Calculated properties

Si5C [P3m1], same cell size and shape as Ge5C | DFT-PBEsol | density of states within about 0.2 eV of the Fermi level: 0.071 states/eV per atom
WMo2N3 [P-6m2], +1% equibiaxial strain in (11-20) | DFT (r2SCAN) | strain normal to the (11-20) plane: -0.746 %
LaYAl2O6 [P-3m1] | DFT-PBEsol | elastic Debye temperature: 516.2 K
LiBiTi2O6 [R3], -1.5% biaxial strain in the (0001) plane | DFT-PBEsol | volume: 11.1 Å³/atom
ordered WSe1.5Te0.5, freestanding sheet, biaxial in-plane strain ε = -2% | Stillinger-Weber (force field) | energy relative to the unstrained cell: 11.78 meV/atom | mean in-plane stress, positive in tension: -3.025 N/m
PdNiGe2 [Pmn21], -0.75% equibiaxial strain in (001) | DFT-PBEsol | longest distance from Ni to its first shell of neighbours: 2.889 Å | strain normal to the (001) plane: 0.857 %
ScInAl2N4 [P3m1], -1% equibiaxial strain in (10-10) | DFT-PBEsol | calculated band gap: 1.56 eV
1:2 ordered perovskite Ba3MgNb2O9, -1.2% uniaxial strain parallel to [0001] | DFT (LDA) | calculated band gap: 2.66 eV
ScInSiGeO7 [P1] | DFT (LDA) (remark: doubtful: it includes the strain energy of another functional's geometry) | energy of formation: -2.73 eV/atom
ordered Sc0.75In0.25N [C2/m], C2/m ordered phase, 38% dissimilar pairs | DFT-PBE | energy relative to the C2/m order with 46% unlike pairs: -1.120 meV/atom
ordered Sn0.5Ge0.5Te [P4/mmm], +2% equibiaxial strain in (001) | PET-OMat-S (machine-learned potential) | volume: 31.2 Å³/atom
CdGeS2 [I4/mcm], on the lattice of CdSnS2 | DFT-PBE (remark: doubtful: it relaxed to a cell whose proportions differ from the given one's by over 8%) | density of states within about 0.4 eV of the Fermi level: 0.332 states/eV per atom
ordered Nb0.5Ta0.5Al3 [Cmmm] | DFT (r2SCAN) | density: 5.774 g/cm³ | mean distance to the nearest neighbour: 2.708 Å | lattice constant a: 5.419 Å | lattice constant b: 8.534 Å | lattice constant c: 5.419 Å | mean distance from the Ta site to its 12 nearest neighbours: 2.814 Å
NbSnC2 [P-4m2] | DFT (LDA) | calculated band gap: 0.00 eV
Pt | LAK | elastic constant C44: 37.64 GPa; vs observed: C44 = 76.5 GPa (single crystal, 300 K)
Tl3AsS3 [R3m], +4.5% shear, axes [0001] and [11-20] | WC | calculated smallest direct gap: 0.622 eV
rhombohedral Bi [R-3m] | PBE+SOC (remark: doubtful) | density of states within about 0.4 eV of the Fermi level: 0.224 states/eV per atom
ordered Ge0.5Si4.5C [P3m1], +2.25% equibiaxial strain in (0001) | PET-MAD-S 1.6 (machine-learned potential) | volume: 17.7 Å³/atom
BiSn [Fm-3m], +2% uniaxial strain parallel to [110] | PW91 (remark: doubtful: the k-mesh, or the interpolation on it, may be too coarse) | density of states within about 0.2 eV of the Fermi level: 0.633 states/eV per atom | mean Fermi velocity: 12.35 10⁵ m/s
Fe2CoNiB2 [Pma2], +0.5% equibiaxial strain in (001) | PET-OMat-S (machine-learned potential) | volume: 8.9 Å³/atom
ScAlGaN3 [C2/c] | DFT-PBE | lowest optical phonon at the zone centre (negative if imaginary): 130.1 cm⁻¹ | mean electronic relative permittivity: 7.934
Pb2F2ClBr [P4mm] | PET-MAD-S 1.6 (machine-learned potential) | energy of formation: -2.00 eV/atom
ordered GaSe0.5S0.5 [P-6m2], +2% uniaxial deformation along [1-100], cell otherwise fixed | revPBE+D3(BJ) | mean electron mass: 0.16 m_e
Sc3RuC4 [Immm] | optB86b-vdW | density of states within about 0.2 eV of the Fermi level: 0.352 states/eV per atom